Calculated properties

According to r2SCAN+rVV10, initially clean rutile TiO2(110) with 5.2 O atoms per nm² each replaced by 2 Br atoms (1.15 nm² cell) (remark: a rebuilt layer, which a real surface needn't reach; sensitive to the slab's thickness) has a mean Bader charge after the modification (surface Ti bonded to 1 Br of the added atoms) of 2.29 e and a mean length of the intact back bonds to O after the modification (surface Ti bonded to 1 Br of the added atoms) of 1.931 Å.